Calculated properties

compound, space group, case, method, remark, formation energy [eV]
Au6InSn3, No. 36, "neutral vacancy on the Sn sublattice (VSn) (5-fold site), 40-atom cell, from the pure elements", GGA-PBEsol, -, 1.2
Sr3Ir4Sn4, No. 121, "neutral Sn-on-Ir antisite defect (SnIr), 33-atom cell, from the pure elements", PET-OMat-S (machine-learned potential), -, 1.4
Bi5SbTe9, No. 156, "neutral vacancy on the Te sublattice (VTe) (site 5 of 9), 45-atom cell, from the pure elements", r2SCAN+D3(BJ), -, 2.1
InGaAl4P6, No. 156, "neutral vacancy on the Al sublattice (VAl) (site 4 of 4), 48-atom cell, from the pure elements", MACE-MPA-0 (machine-learned potential), -, 3.5
Ru2RhCoAl4, No. 166, "neutral Al-on-Rh antisite defect (AlRh), 32-atom cell, from the pure elements", r2SCAN+rVV10, doubtful: it includes the strain energy of another functional's geometry, 1.7
Ga2PAs, No. 11, "neutral vacancy on the Ga sublattice (VGa) (next to 1 As, 1 Ga and 2 P), 32-atom cell, from the pure elements", r²SCAN, doubtful, 2.8
YSc5N6, No. 123, "neutral vacancy on the Sc sublattice (VSc) (site 2 of 3), 48-atom cell, from the pure elements", HSE, doubtful: it includes the strain energy of another functional's geometry, 11.2
Pd3AgSe6, No. 146, "neutral Se-on-Pd antisite defect (SePd) (site 2 of 3), 40-atom cell, from the pure elements", HSE, doubtful: it includes the strain energy of another functional's geometry, 2.1
In4GaAsSb4, No. 160, "neutral native As interstitial (As_i), 30-atom cell, from the pure elements", r²SCAN, -, 2.2
YNiGa, No. 62, "neutral Ni-on-Y antisite defect (NiY), 24-atom cell, from the pure elements", MACE-MPA-0 (machine-learned potential), -, 2.1
Ba2Pt3PdZn4, No. 115, "neutral H interstitial (H_i), 30-atom cell, from the pure elements", HSE, doubtful: it includes the strain energy of another functional's geometry, 0.2
In2SnBr2I2, No. 2, "neutral Br-on-I antisite defect (BrI), 35-atom cell, from the pure elements", r²SCAN, doubtful: it includes the strain energy of another functional's geometry, -0.5
Ca2RhPd, Fm-3m, "neutral Ca vacancy, 32-atom cell, from the pure elements", PET-OMat-S (machine-learned potential), -, 2.9
T2-Ta5B2Si, -, "neutral vacancy on the Ta sublattice (VTa) (9-fold site), 32-atom cell, from the pure elements", PET-MAD-S 1.6 (machine-learned potential), -, 4.3
Sc2TeSe, No. 187, "neutral C interstitial (C_i), 48-atom cell, from the pure elements", HSE, doubtful: it includes the strain energy of another functional's geometry, 1.7
Sb6S4Se2Te3, -, "neutral vacancy on the Sb sublattice (VSb) (site 5 of 6) in a sheet, 30-atom cell, from the pure elements", GAM, doubtful: it includes the strain energy of another functional's geometry, 1.0